NbPtS3Se (No. 156) was studied in SCAN+rVV10, where its enthalpy of formation equals -0.6 eV per atom. TiMo4Al3 (No. 139) was studied in EAM (force field) (remark: doubtful: the cell is unstable against strain in DFT), where its shear modulus (VRH average) equals 26.42 GPa, its isotropic Young's modulus in the Voigt–Reuss–Hill (VRH) scheme equals 72.79 GPa, its C11 equals 114.3 GPa, its C12 equals 103.3 GPa, its C13 equals 79.54 GPa and its C33 equals 136.0 GPa. Ba3Sn2S7 (No. 139) was studied in PET-OMat-S (machine-learned potential) (remark: without LO-TO splitting), where its highest-frequency Γ mode without LO–TO splitting equals 329 1/cm. Within DFT-HSE06, AgAl (No. 99) is found to have a DOS within ~0.2 eV of E_F of 0.292 states/eV per atom. Within PET-OMat-S (machine-learned potential), Hf3ZrPd2 (No. 99) is found to have a C44 of 58.97 GPa, a Poisson's ratio ν_H in the Hill approximation of 0.356, an aggregate compressional wave velocity V_P of 3.893 km/s, a S-wave velocity of the polycrystalline material of 1.839 km/s and a θ_D from elastic constants of 228.1 K. Within DFT-PBEsol, Ti6Ni4InGa (No. 139) is found to have an enthalpy of formation of -0.4 eV per atom. Within PET-OMat-S (machine-learned potential), Mg4Mn4Si3Ge (No. 107) (+1.5% strain applied along the [110] axis) (remark: not the ground state) is found to have a V/N of 16 Å³ per atom. YZrF6 (Fm-3m) was studied in DFT-r2SCAN, where its density ρ equals 3.104 g/cm^3, its ⟨d_NN⟩ equals 2.109 Å, its unit-cell parameter a equals 8.570 Å and its mean bond length between the Y site and its 6 nearest neighbours equals 2.187 Å. Rb2Ga2SeTe3 (No. 5) was studied in DFT (LDA), where its V/N equals 33 Å³ per atom. Within sX-LDA, Ag2Ga2STe3 (No. 5) (at a pressure of 1.5 GPa) is found to have a calculated VBM–CBM gap of 1.4 eV. VZrCrRu (No. 99) was studied in RPA@PBEsol (remark: doubtful: it includes the strain energy of another functional's geometry), where its enthalpy of formation equals -0.2 eV per atom. Within DFT-PBEsol, Hf2TiGeO8 (No. 35) (remark: without LO-TO splitting) is found to have a highest-frequency Γ mode without LO–TO splitting of 798 1/cm. Ti3MoCuNi (No. 139) (+2% equibiaxial strain in (110)) was studied in DFT-PBEsol, where its calculated VBM–CBM gap equals 0.0 eV. Within DFT-HSE06, germanium diphosphide (No. 205) (at a pressure of 8 GPa) is found to have a V/N of 16 Å³ per atom. In2OTe2 (No. 109) was studied in BEEF-vdW (remark: doubtful), where its directional harmonic mean hole mass ⟨1/m_h*⟩⁻¹ equals 0.195 m_e. Ti6Zn4AlCd (No. 12) was studied in DFT-HSE06 (remark: doubtful), where its V/N equals 16 Å³ per atom. Mg3ZrAg4 (No. 123) was studied in DFT-r2SCAN, where its intrinsic resistivity at 300 K equals 25 uOhm cm. cobalt monosilicide (No. 71) (lattice fixed to that of RuSi) was studied in DFT-HSE06 (remark: doubtful: differences from other cells or methods may come from unequal k-meshes, smearings or other settings), where its lowest zone-center optical phonon frequency (negative if imaginary) equals -712.2 1/cm. Pb3Zr2SnO9 (P3m1) was studied in mBEEF (remark: doubtful: it includes the strain energy of another functional's geometry), where its enthalpy of formation equals -2.3 eV per atom. Within DFT-r2SCAN, Rb2Cd2SnTe4 (No. 12) (lattice fixed to that of Cs2Cd2SnTe4) (remark: without LO-TO splitting) is found to have a highest-frequency Γ mode without LO–TO splitting of 157 1/cm. BeZn3Se3Te (Pmm2) was studied in PET-OMAD-S (machine-learned potential), where its V/N equals 22 Å³ per atom. Zr4TiGa (No. 123) was studied in DFT-PBEsol, where its V/N equals 20 Å³ per atom. Within DFT-r2SCAN, HgBe3S3Se (No. 160) (+2% strain along the [11-20] axis, no transverse cell relaxation) is found to have a lowest zone-center optical phonon frequency (negative if imaginary) of 36.35 1/cm, a direction-averaged optical dielectric constant of 5.896 and a long-wavelength refractive index n_∞ averaged over polarisation directions of 2.428. IrRhCdIn (No. 216) was studied in DFT-HSE06, where its lowest zone-center optical phonon frequency (negative if imaginary) equals 140.1 1/cm.